DFT results

DFT-r2SCAN predicts that Zr(SeO₃)₂ (zirconium selenite) (P2₁/c) has a high-frequency dielectric constant ε_∞ of 3.50, an ionic dielectric constant ε_ion of 10.2, an optical refractive index of 1.87, a Δn of 0.168, a sub-bandgap reflectance of 0.092 and an electronic polarizability α_e of 15.6 Å³ per formula unit.
r²SCAN+rVV10 and r²SCAN gives SnGeSe2 (Pmc21) a dimensionless Fröhlich coupling strength for electrons of 0.471, an electron polaron stabilization energy of 9.9 meV, an electron polaron effective mass of 0.31 mₑ and an effective longitudinal optical phonon frequency of 21 meV.
r²SCAN+rVV10 and r²SCAN gives AgBi₅S₈ (F4̄3m) a highest longitudinal piezoelectric constant e of 0.10 C/m², a maximum longitudinal piezoelectric strain constant of 5.7 pC/N, a largest shear component of the piezoelectric strain tensor of 9.9 pC/N, a magnitude of the hydrostatic piezoelectric strain constant of 0.0 pC/N, a maximum longitudinal piezoelectric voltage coefficient g_33* of 25.4 mV m/N and a max. thickness-mode k² of 0.1 %.
DFT-r2SCAN predicts that MgSn(SO4)2 (C2/m) has a cell volume per atom of 13 A^3/atom.
r²SCAN and PBEsol+U predicts that pseudo-hollandite TlCr₅S₈ has a high-frequency dielectric constant ε_∞ of 11.6, an optical refractive index of 3.40, a Δn of 0.268, a sub-bandgap reflectance of 0.298, an electronic polarizability α_e of 48.3 Å³ per formula unit and a highest infrared-active longitudinal optical mode frequency of 387 cm-1.
r²SCAN+rVV10 gives BaBi₂F₁₂ (P1̄) a square root of the a-axis mean-square displacement of F at 298 K of 0.143 angstrom, a r.m.s. amplitude of vibration of fluorine parallel to the b axis at 298 K of 0.138 angstrom and a F c-axis RMS displacement at 298 K of 0.139 angstrom.
r²SCAN+rVV10 and HSE06 predicts that C8H10MnN12 (P-1) has a highest infrared-active longitudinal optical mode frequency of 3536 cm-1.
r²SCAN+rVV10 predicts that Rb₃Ru₂Cl₉ (P6₃/mmc) (remark: without LO-TO splitting) has a highest Γ-point phonon frequency of 351 cm-1.
HSE06+SOC gives LaPdBi (F4̄3m) an intrinsic Seebeck coefficient at 300 K of 117 μV/K, an intrinsic Seebeck coefficient at 600 K of 24 μV/K and an intrinsic Seebeck coefficient at 900 K of -8 μV/K.
DFT-r2SCAN gives Ca₂NF (calcium nitride fluoride) (Fd3̄m) (remark: without LO-TO splitting) a highest Γ-point phonon frequency of 541 cm-1.
DFT-r2SCAN gives Lu₃(SeO₃)₄F (P6₃) (at T = 300 K) a lattice thermal conductivity κ_L of 1.2 W/(m K), a lattice contribution to thermal conductivity in the isotopically pure limit of 1.2 W/(m K), a phonon thermal conductivity κ_ph in grains of size 100 nm of 1.0 W/(m K), a thermal diffusivity α (lattice only) of 0.56 mm²/s, a volumetric heat capacity at constant volume of 2.13 MJ/(m³ K) and a heat-capacity-weighted anharmonic phonon linewidth as a percentage of frequency of 3.0.
DFT-r2SCAN gives TlVO₂(SO₄)·3H₂O (P2₁) a largest component of the Pockels tensor of 7.89 pm/V, a (n³r)_max of 41.0 pm/V and a maximum n³r/ε with ε along the applied field of 4.64 pm/V.
DFT-r2SCAN gives SrPdCuGe₂ (I4̄m2) an EPC constant λ of 0.65, a percentage of the electron-phonon coupling constant λ from the three lowest branches of 50 %, a superconducting critical temperature T_c of 2.1 K, a T_c^aniso of 2.2 K, a superconducting transition temperature from the McMillan formula of 2.4 K and an Allen–Dynes T_c of 2.5 K.
r²SCAN+U gives Fr₂Ti₂O₅ (C2/m) (at T = 300 K) a third- to second-order force ratio F_3/F_2 in percent at classical thermal displacements of 16, a Γ_4ph as a percentage of Γ_total for heat-carrying phonons of 14 and a coherence contribution to lattice thermal conductivity in percent of 8.
HSE06+SOC predicts that AgHg₂InS₄ (I4̄2m) has an intrinsic electrical conductivity divided by the relaxation time at 600 K of 0.00068 ×10¹⁸ per Ω m s and an intrinsic electrical conductivity divided by the relaxation time at 900 K of 0.024 ×10¹⁸ per Ω m s.
r²SCAN+rVV10 gives BiFeO (P2/c) a minimum Fe–O interatomic distance of 1.94 angstrom and a minimum Bi–Fe interatomic distance of 2.93 angstrom.
r²SCAN+SOC predicts that defect chalcopyrite zinc indium telluride has an intrinsic Seebeck coefficient along the a axis at 600 K of -494 μV/K, an intrinsic Seebeck coefficient along the a axis at 900 K of -298 μV/K, an intrinsic S_cc(600 K) of -270 μV/K and an intrinsic S_cc(900 K) of -31 μV/K.
DFT-r2SCAN predicts that Y₃MgAlS₇ (P6₃) (remark: signs depend on the cell's orientation) has a lattice-mediated part of the Pockels coefficient r33 of 0.68 pm/V, a lattice-mediated part of the Pockels coefficient r13 of -1.19 pm/V, a lattice-mediated part of the Pockels coefficient r51 of -0.51 pm/V and a lattice-mediated part of the Pockels coefficient r41 of 0.00 pm/V.
HSE06+SOC predicts that n-type conduction in dehydroxylated pyrophyllite (Al₂Si₄O₁₁) has a (S²σ/τ)_max at T = 300 K of 2.9 ×10¹⁰ W/(m K² s), a (S²σ/τ)_max at T = 600 K of 8.3 ×10¹⁰ W/(m K² s) and a (S²σ/τ)_max at T = 900 K of 15 ×10¹⁰ W/(m K² s).
HSE06+SOC predicts that TaFeP (Pnma) has an intrinsic Seebeck coefficient at 300 K of -4 μV/K, an intrinsic Seebeck coefficient at 600 K of -7 μV/K and an intrinsic Seebeck coefficient at 900 K of -8 μV/K.
r²SCAN and HSE06 gives SrRhTeO₆ (P312) (remark: signs depend on the cell's orientation) a piezoelectric charge constant (d14) of -2.4 pC/N and a piezoelectric charge constant (d22) of -2.0 pC/N.
r²SCAN+SOC gives holes in CsIOF4 (Pnma) (remark: The holes are so heavy that they may hop rather than move in bands, which the calculation assumes) a Seebeck coefficient at 600 K and a carrier concentration of 1e+18 cm⁻³ of 856 μV/K, a Seebeck coefficient at 600 K and a carrier concentration of 1e+19 cm⁻³ of 658 μV/K, a Seebeck coefficient at 600 K and a carrier concentration of 1e+20 cm⁻³ of 460 μV/K and a Seebeck coefficient at 600 K and a carrier concentration of 1e+21 cm⁻³ of 262 μV/K.
r²SCAN+SOC gives p-type carriers in 2H-tungsten disulfide (P6₃/mmc) (remark: The undoped crystal's own electrons and holes change the coefficient by 10 μV/K or more up to 10¹⁸ per cm³ at 900 K, and the second set's often at heavier doping and lower temperature too. Those values hang on the gap, and on giving electrons and holes the same relaxation time. r2SCAN usually makes a gap too narrow. HSE06 gives these bands a gap of 1.51 eV) a (S²σ/τ)_max at T = 300 K of 3.6 ×10¹⁰ W/(m K² s), a (S²σ/τ)_max at T = 600 K of 12 ×10¹⁰ W/(m K² s) and a (S²σ/τ)_max at T = 900 K of 24 ×10¹⁰ W/(m K² s).
HSE06+SOC predicts that p-type carriers in CaS₂O₃·6H₂O (P1̄) (remark: The holes are so heavy that they may hop rather than move in bands, which the calculation assumes) has a Seebeck coefficient at 300 K and a carrier concentration of 1e+18 cm⁻³ of 790 μV/K, a Seebeck coefficient at 300 K and a carrier concentration of 1e+19 cm⁻³ of 592 μV/K, a Seebeck coefficient at 300 K and a carrier concentration of 1e+20 cm⁻³ of 393 μV/K and a Seebeck coefficient at 300 K and a carrier concentration of 1e+21 cm⁻³ of 191 μV/K.